First-principles data

| crystal | functional | r(Sn-Ge), leaving ligand, reactant geometry [Å] | total Wiberg-Mayer bond order to the leaving ligand | relaxed force constant of the cleaved bond, before cleavage [N/m] | Bader charge of the leaving ligand in the reactant [e] | electronic bond dissociation energy without fragment relaxation [kJ mol⁻¹] |
|---|---|---|---|---|---|---|
| gas-phase reaction Sn(GeH3)Cl3 → SnCl3 + GeH3 | PBE0-D3(BJ) | 2.598 | 0.88 | 130 | 0.13 | 261 |